DFT results

| Crystal | Symmetry | Case | Method | Remark | Result | experiment |
|---|---|---|---|---|---|---|
| GaV₃O₉ | C2/c, monoclinic | - | r²SCAN | - | volume 15.0 Å³ per atom | - |
| NdScCl3 | C2/m | - | r2SCAN+rVV10 | 4f moments left out | magnetic moment 0.00 μ_B/atom | - |
| (101̄)-oriented LiMgAg₃ surface | P2₁/m, monoclinic | - | r²SCAN | - | surface energy γ 0.89 J/m^2 | - |
| YMoO₃ | Pnma, orthorhombic | - | r2SCAN+U | - | thermal-conductivity-weighted median phonon mean free path Λ_50 at 300 K (Boltzmann transport, r2SCAN with Hubbard U) 2.2 nm; 4-phonon to total scattering rate ratio τ_4ph⁻¹/τ_tot⁻¹ for heat-carrying modes (phonon BTE, r2SCAN+U, 300 K) 29.0 %; ratio of polycrystalline (50 nm grains) to single-crystal lattice thermal conductivity at 300 K in r2SCAN+U 85.9 % | - |
| TaGeSi | P3212 | - | r²SCAN | - | Drude plasma frequency calculated with r2SCAN 3.68 eV; ρ(300 K) for 8 nm × 8 nm wire from r2SCAN 49.1 uOhm cm; Ziman resistivity ρ_e-ph at T = 77 K (r²SCAN) 6.42 uOhm cm; Drude momentum relaxation time at T = 300 K calculated with r²SCAN 7.7 fs; temperature coefficient of the phonon-limited resistivity at 300 K 0.376 % per K; resistivity anisotropy ρ_max/ρ_min (r2SCAN) 1.48 | - |
| CrB-type scandium monosilicide | - | - | r²SCAN | - | mass per unit volume 3.35 g cm⁻³; E_hull (compound itself excluded from the hull) -78 meV/atom; DOS at the Fermi level 0.48 per eV per atom | density = 3.363 g/cm³ (X-ray) |
| double perovskite Ba₂NiMoO₆ | - | temperature: 300, mass of: Ba, mass: 87.6 | Boltzmann equation in r2SCAN+U, with Ba's mass set to 87.6 | - | mean phonon Γ/ω at 300 K (r2SCAN+U BTE, atomic mass of one species altered) 1.40 %; off-diagonal fraction of the phonon thermal conductivity at 300 K in an r2SCAN+U BTE calculation with the mass of one atomic species changed 4.00 %; four-phonon scattering fraction for heat-carrying phonons at 300 K (BTE, r2SCAN+U, one element's mass changed) 8.0 %; mean free path above which phonons carry half of the heat at 300 K (Boltzmann transport equation, r²SCAN+U, altered mass for one element) 29.1 nm | - |
| Sn2O3 | P21/c | - | optB86b-vdW | - | magnetic moment 0.00 μ_B/atom | - |
| GaZrSe | P4/nmm | - | r²SCAN | - | volume 19.4 Å³ per atom | - |
| Y2IrSn2 | C2/m | - | r²SCAN | - | magnetic moment 0.00 μ_B/atom | - |
| LaSiBO₅ | P3₁, trigonal | - | r²SCAN | - | formation energy per atom -3.25 eV atom⁻¹ | - |
| LiNd₆O₄(BO₃)₃F₂ | C2/c, monoclinic | - | Boltzmann equation in r2SCAN | - | average phonon broadening relative to mode frequency at 300 K from the BTE with the r2SCAN functional 8.37 % | - |
| Ho3GeSe2 | Immm | - | r²SCAN | - | shear modulus μ 54 GPa; elastic modulus (E) 132 GPa | - |
| NaAgGa2O4 | P21 | - | TASK | - | calculated TASK lowest direct band gap minus fundamental band gap 0.13 eV | - |
| Sr₂PdIn₃ | Cm, monoclinic | - | r²SCAN | - | volume 27.7 Å³ per atom | - |
| CaHf(BO3)2 | R-3 | - | r2SCANh | - | calculated direct band gap 6.70 eV; mass per unit volume 4.99 g cm⁻³; E_hull (compound itself excluded from the hull) -1 meV/atom | - |
| YSc(BO3)2 | R-3 | - | r²SCAN | - | κ_L along a at 300 K (BTE, r2SCAN) 9.32 W/m-K; r2SCAN lattice thermal conductivity κ_L in the b direction at 300 K from the phonon Boltzmann equation 9.32 W/m-K; c-axis phonon thermal conductivity κ_ph at T = 300 K (Boltzmann transport equation, r²SCAN meta-GGA) 7.61 W/m-K; phonon mean free path at which the normalized cumulative κ_L reaches 0.5 (BTE with r2SCAN, T = 300 K) 34.8 nm; average LTC at 300 K excluding isotope scattering, from r2SCAN Boltzmann transport calculations 8.85 W/m-K; four-phonon (4ph) share of scattering among the phonons responsible for heat transport at 300 K from the Peierls–Boltzmann equation in r2SCAN 4.6 % | - |
| Li2AgGa2 | R-3m | - | isotropic Eliashberg theory in r2SCAN | - | superconducting transition temperature from isotropic Eliashberg theory 0.5 K | - |
| AgI₂ | C2/m, monoclinic | - | r2SCAN+rVV10 | - | shear modulus μ 8 GPa; elastic modulus (E) 22 GPa | - |
| V₃MoO₆ | R3, rhombohedral | - | r2SCAN+U, with HSE06's ε∞ | - | highest Γ-point phonon frequency including LO–TO splitting 697 cm^-1; maximum principal refractive index n_max 2.65 | - |
| HfRh₂ | Pnma, orthorhombic | - | r²SCAN | - | minimum eigenvalue of the electron-phonon resistivity tensor ρ_e-ph at 300 K 42.79 uOhm cm; maximum-to-minimum directional resistivity ratio 1.67; Ziman resistivity ρ_e-ph at T = 77 K (r²SCAN) 9.68 uOhm cm; r2SCAN phonon-limited TCR at 300 K 0.354 % per K; Drude momentum relaxation time at T = 300 K calculated with r²SCAN 15.2 fs; Drude plasma frequency calculated with r2SCAN 2.42 eV | - |
| chalcopyrite magnesium germanium arsenide | - | temperature: 100 | r²SCAN | - | phonon thermal conductivity κ_ph in the direction where it is highest, from the Boltzmann equation with r2SCAN at 100 K 69.73 W/m-K; average LTC at 100 K excluding isotope scattering, from r2SCAN Boltzmann transport calculations 70.30 W/m-K; four-phonon (4ph) share of scattering among the phonons responsible for heat transport at 100 K from the Peierls–Boltzmann equation in r2SCAN 2.1 %; phonon mean free path at which the normalized cumulative κ_L reaches 0.5 (BTE with r2SCAN, T = 100 K) 924.6 nm; κ_L along a at 100 K (BTE, r2SCAN) 61.87 W/m-K; r2SCAN lattice thermal conductivity κ_L in the b direction at 100 K from the phonon Boltzmann equation 61.87 W/m-K | - |
| Re₂N | P3̄1m, trigonal | start: r²SCAN | G₀W₀@r2SCAN | - | hot-electron lifetime at 2 eV (G0W0) 6.5 fs; G0W0 electron inelastic mean free path at 2 eV 2.3 nm; G0W0 quasiparticle lifetime of holes 2 eV below the Fermi level 7.9 fs; G0W0 hole inelastic mean free path at 2 eV 2.16 nm; G0W0 electron inelastic mean free path at 5 eV 0.8 nm | - |
| (105)-oriented MgCdSn₂P₄ surface | I4̄, tetragonal | - | r²SCAN | may be polar | surface energy γ 0.90 J/m^2 | - |